Computed values

formula & space group & theory & heat of formation [eV atom⁻¹] \\
\hline
HfNbCSb & P63mc & r2SCAN+rVV10 & -0.71 \\
BaZnGa$_2$Ge & I$\bar{4}$m2, no. 119 & r2SCAN+rVV10 & -0.43 \\
Zr$_3$Ga & P6$_3$/mmc, no. 194 & MS1 & -0.34 \\
BaSrCa2Cu & P4/mmm & r2SCAN+SOC & 0.01 \\